Calculated properties

r2SCAN+U run on monoclinic MnCaSiO5 (C2/c) finished: theoretical least direct gap = 2.13 eV
HSE06 run on K3OsNb2O9 (P63/mmc) finished: theoretical least direct gap = 1.91 eV
r²SCAN run on tetragonal rubidium hexafluorogermanate (Rb2GeF6) (P42/mnm) finished: theoretical least direct gap = 6.84 eV
r2SCAN+U run on orthorhombic zinc manganese oxide (ZnMn3O4) (Pmm2) finished: theoretical least direct gap = 0.87 eV